Calculations on holes in vacancy-ordered double perovskite Cs2SnCl6 (Fm-3m) with r2SCAN+SOC yield a Seebeck coefficient α for a doping density of 1e+18/cm³ at 600 K of 796 uV/K, a Seebeck coefficient α for a doping density of 1e+19/cm³ at 600 K of 597 uV/K, a Seebeck coefficient α for a doping density of 1e+20/cm³ at 600 K of 399 uV/K and a Seebeck coefficient α for a doping density of 1e+21/cm³ at 600 K of 202 uV/K.

With r2SCAN+SOC, we obtain for free holes in As2 S1 Se2 (C2/m, #12) (remark: The undoped crystal's own electrons and holes change the coefficient by 10 μV/K or more up to 10¹⁹ per cm³ at 900 K, and the second set's often at heavier doping and lower temperature too. Those values hang on the gap, and on giving electrons and holes the same relaxation time. r2SCAN usually makes a gap too narrow. HSE06 gives these bands a gap of 1.18 eV) a Seebeck coefficient α for a doping density of 1e+18/cm³ at 600 K of 657 uV/K, a Seebeck coefficient α for a doping density of 1e+19/cm³ at 600 K of 460 uV/K, a Seebeck coefficient α for a doping density of 1e+20/cm³ at 600 K of 268 uV/K and a Seebeck coefficient α for a doping density of 1e+21/cm³ at 600 K of 100 uV/K.

With r2SCAN+SOC, we obtain for free holes in P1 Pd1 Pr1 (P6₃/mmc, #194) (remark: The undoped crystal's own electrons and holes change the coefficient by 10 μV/K or more up to 10²¹ per cm³ at 300 K, up to 10²¹ at 600 K and up to 10²¹ at 900 K, and the second set's often at heavier doping and lower temperature too. Those values, of which some even have their sign reversed, hang on the overlap, and on giving electrons and holes the same relaxation time. r2SCAN can close a real gap. In the DFT code and without spin-orbit coupling, HSE06 gives these bands no gap) a Seebeck coefficient α for a doping density of 1e+18/cm³ at 600 K of -10 uV/K, a Seebeck coefficient α for a doping density of 1e+19/cm³ at 600 K of -10 uV/K, a Seebeck coefficient α for a doping density of 1e+20/cm³ at 600 K of -10 uV/K and a Seebeck coefficient α for a doping density of 1e+21/cm³ at 600 K of -6 uV/K.

Calculations on free holes in As1 Ba1 O6 V1 (P2₁/c, #14) with r2SCAN+SOC yield a Seebeck coefficient α for a doping density of 1e+18/cm³ at 600 K of 763 uV/K, a Seebeck coefficient α for a doping density of 1e+19/cm³ at 600 K of 564 uV/K, a Seebeck coefficient α for a doping density of 1e+20/cm³ at 600 K of 366 uV/K and a Seebeck coefficient α for a doping density of 1e+21/cm³ at 600 K of 167 uV/K.

With HSE06+SOC, we obtain for free holes in Al1 Bi1 Cu2 Se4 (I-42m, #121) a Seebeck coefficient α for a doping density of 1e+18/cm³ at 600 K of 209 uV/K, a Seebeck coefficient α for a doping density of 1e+19/cm³ at 600 K of 394 uV/K, a Seebeck coefficient α for a doping density of 1e+20/cm³ at 600 K of 249 uV/K and a Seebeck coefficient α for a doping density of 1e+21/cm³ at 600 K of 86 uV/K.

With r2SCAN+SOC, we obtain for free holes in Pd1 Se3 Sn1 (C2/m, #12) (remark: The undoped crystal's own electrons and holes change the coefficient by 10 μV/K or more up to 10¹⁹ per cm³ at 900 K, and the second set's often at heavier doping and lower temperature too. Those values hang on the gap, and on giving electrons and holes the same relaxation time. r2SCAN usually makes a gap too narrow. HSE06 gives these bands a gap of 1.42 eV) a Seebeck coefficient α for a doping density of 1e+18/cm³ at 600 K of 582 uV/K, a Seebeck coefficient α for a doping density of 1e+19/cm³ at 600 K of 386 uV/K, a Seebeck coefficient α for a doping density of 1e+20/cm³ at 600 K of 194 uV/K and a Seebeck coefficient α for a doping density of 1e+21/cm³ at 600 K of 63 uV/K.

Calculations on electrons in Li4SrN2 (I41/amd) with r2SCAN+SOC yield a Seebeck coefficient α for a doping density of 1e+18/cm³ at 600 K of -433 uV/K, a Seebeck coefficient α for a doping density of 1e+19/cm³ at 600 K of -241 uV/K and a Seebeck coefficient α for a doping density of 1e+20/cm³ at 600 K of -91 uV/K.

With HSE06+SOC, we obtain for free holes in Mg3 Nb2 O8 (C2/m, #12) a Seebeck coefficient α for a doping density of 1e+18/cm³ at 600 K of 801 uV/K, a Seebeck coefficient α for a doping density of 1e+19/cm³ at 600 K of 603 uV/K, a Seebeck coefficient α for a doping density of 1e+20/cm³ at 600 K of 404 uV/K and a Seebeck coefficient α for a doping density of 1e+21/cm³ at 600 K of 204 uV/K.

Calculations on electrons in Al2Se3 (Cc) with HSE06+SOC yield a Seebeck coefficient α for a doping density of 1e+18/cm³ at 600 K of -438 uV/K, a Seebeck coefficient α for a doping density of 1e+19/cm³ at 600 K of -258 uV/K, a Seebeck coefficient α for a doping density of 1e+20/cm³ at 600 K of -166 uV/K and a Seebeck coefficient α for a doping density of 1e+21/cm³ at 600 K of -80 uV/K.

With r2SCAN+SOC, we obtain for free holes in Ba1 Bi2 O5 (Cmcm, #63) (remark: The undoped crystal's own electrons and holes change the coefficient by 10 μV/K or more up to 10²⁰ per cm³ at 300 K, up to 10²¹ at 600 K and up to 10²¹ at 900 K, and the second set's often at heavier doping and lower temperature too. Those values, of which some even have their sign reversed, hang on the overlap, and on giving electrons and holes the same relaxation time. r2SCAN can close a real gap. HSE06 gives these bands no gap) a Seebeck coefficient α for a doping density of 1e+18/cm³ at 600 K of -13 uV/K, a Seebeck coefficient α for a doping density of 1e+19/cm³ at 600 K of -9 uV/K, a Seebeck coefficient α for a doping density of 1e+20/cm³ at 600 K of 31 uV/K and a Seebeck coefficient α for a doping density of 1e+21/cm³ at 600 K of 110 uV/K.

With r2SCAN+SOC, we obtain for free holes in Cu2 S4 Si1 Zn1 (Pmn2₁, #31) a Seebeck coefficient α for a doping density of 1e+18/cm³ at 600 K of 657 uV/K, a Seebeck coefficient α for a doping density of 1e+19/cm³ at 600 K of 460 uV/K, a Seebeck coefficient α for a doping density of 1e+20/cm³ at 600 K of 271 uV/K and a Seebeck coefficient α for a doping density of 1e+21/cm³ at 600 K of 127 uV/K.

With HSE06+SOC, we obtain for holes in BiAlTeO6 (P-31c) a Seebeck coefficient α for a doping density of 1e+18/cm³ at 600 K of 591 uV/K, a Seebeck coefficient α for a doping density of 1e+19/cm³ at 600 K of 394 uV/K, a Seebeck coefficient α for a doping density of 1e+20/cm³ at 600 K of 209 uV/K and a Seebeck coefficient α for a doping density of 1e+21/cm³ at 600 K of 98 uV/K.

With r2SCAN+SOC, we obtain for free holes in 2H delafossite CuInO₂ (remark: The undoped crystal's own electrons and holes change the coefficient by 10 μV/K or more up to 10¹⁹ per cm³ at 600 K and up to 10²⁰ at 900 K, and the second set's often at heavier doping and lower temperature too. Those values, of which some even have their sign reversed, hang on the gap, and on giving electrons and holes the same relaxation time. r2SCAN usually makes a gap too narrow. HSE06 gives these bands a gap of 1.68 eV) a Seebeck coefficient α for a doping density of 1e+18/cm³ at 600 K of 249 uV/K, a Seebeck coefficient α for a doping density of 1e+19/cm³ at 600 K of 648 uV/K, a Seebeck coefficient α for a doping density of 1e+20/cm³ at 600 K of 463 uV/K and a Seebeck coefficient α for a doping density of 1e+21/cm³ at 600 K of 262 uV/K.

Calculations on electrons in β-GaS (P63/mmc) with HSE06+SOC yield a Seebeck coefficient α for a doping density of 1e+18/cm³ at 600 K of -686 uV/K, a Seebeck coefficient α for a doping density of 1e+19/cm³ at 600 K of -488 uV/K, a Seebeck coefficient α for a doping density of 1e+20/cm³ at 600 K of -290 uV/K and a Seebeck coefficient α for a doping density of 1e+21/cm³ at 600 K of -102 uV/K.

With r2SCAN+SOC, we obtain for conduction-band electrons in O8 Ti3 Zn2 (C2/m, #12) a Seebeck coefficient α for a doping density of 1e+18/cm³ at 600 K of -676 uV/K, a Seebeck coefficient α for a doping density of 1e+19/cm³ at 600 K of -478 uV/K, a Seebeck coefficient α for a doping density of 1e+20/cm³ at 600 K of -285 uV/K and a Seebeck coefficient α for a doping density of 1e+21/cm³ at 600 K of -125 uV/K.

With r2SCAN+SOC, we obtain for holes in Sr3InRhO6 (R-3c) a Seebeck coefficient α for a doping density of 1e+18/cm³ at 600 K of 790 uV/K, a Seebeck coefficient α for a doping density of 1e+19/cm³ at 600 K of 592 uV/K, a Seebeck coefficient α for a doping density of 1e+20/cm³ at 600 K of 394 uV/K and a Seebeck coefficient α for a doping density of 1e+21/cm³ at 600 K of 193 uV/K.

Calculations on conduction-band electrons in Hf1 S8 Zr3 (R-3m, #166) with r2SCAN+SOC (remark: The undoped crystal's own electrons and holes change the coefficient by 10 μV/K or more up to 10¹⁸ per cm³ at 900 K, and the second set's often at heavier doping and lower temperature too. Those values hang on the gap, and on giving electrons and holes the same relaxation time. r2SCAN usually makes a gap too narrow. HSE06 gives these bands a gap of 1.60 eV) yield a Seebeck coefficient α for a doping density of 1e+18/cm³ at 600 K of -642 uV/K, a Seebeck coefficient α for a doping density of 1e+19/cm³ at 600 K of -444 uV/K, a Seebeck coefficient α for a doping density of 1e+20/cm³ at 600 K of -252 uV/K and a Seebeck coefficient α for a doping density of 1e+21/cm³ at 600 K of -94 uV/K.

Calculations on free holes in O6 Sn1 Ta2 (C2/m, #12) with HSE06+SOC yield a Seebeck coefficient α for a doping density of 1e+18/cm³ at 600 K of 731 uV/K, a Seebeck coefficient α for a doping density of 1e+19/cm³ at 600 K of 532 uV/K, a Seebeck coefficient α for a doping density of 1e+20/cm³ at 600 K of 335 uV/K and a Seebeck coefficient α for a doping density of 1e+21/cm³ at 600 K of 147 uV/K.

With HSE06+SOC, we obtain for free holes in B1 La1 S3 (Pna2₁, #33) a Seebeck coefficient α for a doping density of 1e+18/cm³ at 600 K of 788 uV/K, a Seebeck coefficient α for a doping density of 1e+19/cm³ at 600 K of 590 uV/K, a Seebeck coefficient α for a doping density of 1e+20/cm³ at 600 K of 392 uV/K and a Seebeck coefficient α for a doping density of 1e+21/cm³ at 600 K of 195 uV/K.

With r2SCAN+SOC, we obtain for holes in C8H5N4NaO4 (P-1) (remark: The holes are so heavy that they may hop rather than move in bands, which the calculation assumes) a Seebeck coefficient α for a doping density of 1e+18/cm³ at 600 K of 797 uV/K, a Seebeck coefficient α for a doping density of 1e+19/cm³ at 600 K of 598 uV/K, a Seebeck coefficient α for a doping density of 1e+20/cm³ at 600 K of 399 uV/K and a Seebeck coefficient α for a doping density of 1e+21/cm³ at 600 K of 194 uV/K.

With r2SCAN+SOC, we obtain for free holes in C₆H₁₂Cl₂GeSe₂ (Cmc2₁, #36) a Seebeck coefficient α for a doping density of 1e+18/cm³ at 600 K of 710 uV/K, a Seebeck coefficient α for a doping density of 1e+19/cm³ at 600 K of 511 uV/K, a Seebeck coefficient α for a doping density of 1e+20/cm³ at 600 K of 312 uV/K and a Seebeck coefficient α for a doping density of 1e+21/cm³ at 600 K of 104 uV/K.

With r2SCAN+SOC, we obtain for conduction-band electrons in Ba4 O10 Ti3 (I4/mmm, #139) a Seebeck coefficient α for a doping density of 1e+18/cm³ at 600 K of -602 uV/K, a Seebeck coefficient α for a doping density of 1e+19/cm³ at 600 K of -404 uV/K, a Seebeck coefficient α for a doping density of 1e+20/cm³ at 600 K of -208 uV/K and a Seebeck coefficient α for a doping density of 1e+21/cm³ at 600 K of -59 uV/K.

Calculations on electrons in In2GeS4 (Pnma) with r2SCAN+SOC (remark: The undoped crystal's own electrons and holes change the coefficient by 10 μV/K or more up to 10¹⁸ per cm³ at 900 K, and the second set's often at heavier doping and lower temperature too. Those values hang on the gap, and on giving electrons and holes the same relaxation time. r2SCAN usually makes a gap too narrow. HSE06 gives these bands a gap of 1.30 eV) yield a Seebeck coefficient α for a doping density of 1e+18/cm³ at 600 K of -432 uV/K, a Seebeck coefficient α for a doping density of 1e+19/cm³ at 600 K of -240 uV/K and a Seebeck coefficient α for a doping density of 1e+20/cm³ at 600 K of -89 uV/K.

Calculations on electrons in AgCuIn2Se4 (I-42m) with HSE06+SOC yield a Seebeck coefficient α for a doping density of 1e+18/cm³ at 600 K of -273 uV/K and a Seebeck coefficient α for a doping density of 1e+19/cm³ at 600 K of -115 uV/K.

With HSE06+SOC, we obtain for electrons in W2MoS6 (P3m1) a Seebeck coefficient α for a doping density of 1e+18/cm³ at 600 K of -580 uV/K, a Seebeck coefficient α for a doping density of 1e+19/cm³ at 600 K of -383 uV/K, a Seebeck coefficient α for a doping density of 1e+20/cm³ at 600 K of -198 uV/K and a Seebeck coefficient α for a doping density of 1e+21/cm³ at 600 K of -99 uV/K.

With HSE06+SOC, we obtain for conduction-band electrons in B2 Hf3 Ir5 (P4/mbm, #127) a Seebeck coefficient α for a doping density of 1e+18/cm³ at 600 K of 0 uV/K, a Seebeck coefficient α for a doping density of 1e+19/cm³ at 600 K of 0 uV/K, a Seebeck coefficient α for a doping density of 1e+20/cm³ at 600 K of 0 uV/K and a Seebeck coefficient α for a doping density of 1e+21/cm³ at 600 K of 1 uV/K.

Calculations on electrons in Cs2TiCl6 (Fm-3m) with HSE06+SOC yield a Seebeck coefficient α for a doping density of 1e+18/cm³ at 600 K of -800 uV/K, a Seebeck coefficient α for a doping density of 1e+19/cm³ at 600 K of -601 uV/K, a Seebeck coefficient α for a doping density of 1e+20/cm³ at 600 K of -403 uV/K and a Seebeck coefficient α for a doping density of 1e+21/cm³ at 600 K of -206 uV/K.

With HSE06+SOC, we obtain for conduction-band electrons in wurtzite CuH a Seebeck coefficient α for a doping density of 1e+18/cm³ at 600 K of -564 uV/K, a Seebeck coefficient α for a doping density of 1e+19/cm³ at 600 K of -367 uV/K, a Seebeck coefficient α for a doping density of 1e+20/cm³ at 600 K of -178 uV/K and a Seebeck coefficient α for a doping density of 1e+21/cm³ at 600 K of -54 uV/K.

Calculations on conduction-band electrons in Ba3 O13 P4 (P-1, #2) with r2SCAN+SOC yield a Seebeck coefficient α for a doping density of 1e+18/cm³ at 600 K of -498 uV/K, a Seebeck coefficient α for a doping density of 1e+19/cm³ at 600 K of -302 uV/K and a Seebeck coefficient α for a doping density of 1e+20/cm³ at 600 K of -127 uV/K.

Calculations on holes in Cu2ZrTe2Se (C2/m) with r2SCAN+SOC (remark: The undoped crystal's own electrons and holes change the coefficient by 10 μV/K or more up to 10¹⁸ per cm³ at 300 K, up to 10¹⁹ at 600 K and up to 10²⁰ at 900 K, and the second set's often at heavier doping and lower temperature too. Those values hang on the gap, and on giving electrons and holes the same relaxation time. r2SCAN usually makes a gap too narrow. HSE06 gives these bands a gap of 0.60 eV) yield a Seebeck coefficient α for a doping density of 1e+18/cm³ at 600 K of 112 uV/K, a Seebeck coefficient α for a doping density of 1e+19/cm³ at 600 K of 224 uV/K, a Seebeck coefficient α for a doping density of 1e+20/cm³ at 600 K of 132 uV/K and a Seebeck coefficient α for a doping density of 1e+21/cm³ at 600 K of 61 uV/K.

With HSE06+SOC, we obtain for conduction-band electrons in F12 Sr1 V2 (P-4m2, #115) (remark: The electrons are so heavy that they may hop rather than move in bands, which the calculation assumes) a Seebeck coefficient α for a doping density of 1e+18/cm³ at 600 K of -820 uV/K, a Seebeck coefficient α for a doping density of 1e+19/cm³ at 600 K of -622 uV/K, a Seebeck coefficient α for a doping density of 1e+20/cm³ at 600 K of -424 uV/K and a Seebeck coefficient α for a doping density of 1e+21/cm³ at 600 K of -229 uV/K.

Calculations on free holes in Cs2 O3 Te1 (P321, #150) with HSE06+SOC yield a Seebeck coefficient α for a doping density of 1e+18/cm³ at 600 K of 776 uV/K, a Seebeck coefficient α for a doping density of 1e+19/cm³ at 600 K of 578 uV/K, a Seebeck coefficient α for a doping density of 1e+20/cm³ at 600 K of 379 uV/K and a Seebeck coefficient α for a doping density of 1e+21/cm³ at 600 K of 182 uV/K.